First-principles data

| formula | symmetry | method | r2SCAN band gap before spin-orbit correction [eV] |
|---|---|---|---|
| SnGe2F8 | C2/m | r2SCAN | 3.86 |
| CsBiTeO6 | P312 | r2SCAN | 2.09 |